Simulation summary

the second transition state in the aqueous cleavage of the Si-H bond of Si(SiH3)3-H (a cluster model of silicon) by HF2⁻ (no further explicit waters, etchant at 1 mol/L, associative path; at this point: Si-H breaks and H transfer) was studied in ωB97M-V/SMD//B3LYP-D4, where its Si-H Wiberg bond order (bond to the leaving group) equals 0.15, its intrinsic atomic orbital (IAO) charge on the Si center equals 0.49 e and its charge of the departing H atom in the intrinsic atomic orbital basis equals -0.25 e. solution-phase Si(CH3)3-H (in H2O) (prior to attack on the bond marked by the dash) was studied in ωB97M-V/SMD//B3LYP-D4, where its Si-H Wiberg bond order (bond to the leaving group) equals 0.91, its intrinsic atomic orbital (IAO) charge on the Si center equals 1.24 e, its charge of the departing H atom in the intrinsic atomic orbital basis equals -0.20 e, its energy of the highest occupied molecular orbital equals -10.604 eV and its LUMO level (possibly a diffuse orbital) equals 1.305 eV. the first transition state in the aqueous oxidation of the Si-H bond of SiH(OH)2-H by HO2⁻ (3 further explicit waters, etchant at 1 mol/L, multistep oxidation; at this point: Si-O forms) was studied in ωB97M-V/SMD//B3LYP-D4, where its Si-H Wiberg bond order (bond to the leaving group) equals 0.82, its intrinsic atomic orbital (IAO) charge on the Si center equals 1.35 e, its charge of the departing H atom in the intrinsic atomic orbital basis equals -0.25 e and its Si-O Wiberg bond order (forming bond) equals 0.22. the second transition state in the aqueous cleavage of the Si-H bond of Si(OSiH3)2(SiH3)-H (a cluster model of silicon's native oxide) by F⁻ with NH4⁺ (3 further explicit waters, etchant at 1 mol/L, its parts already together, associative path; at this point: Si-N forms, Si-H breaks and H transfer) was studied in ωB97M-V/SMD//B3LYP-D4, where its Si-H Wiberg bond order (bond to the leaving group) equals 0.19, its intrinsic atomic orbital (IAO) charge on the Si center equals 1.48 e and its charge of the departing H atom in the intrinsic atomic orbital basis equals -0.31 e.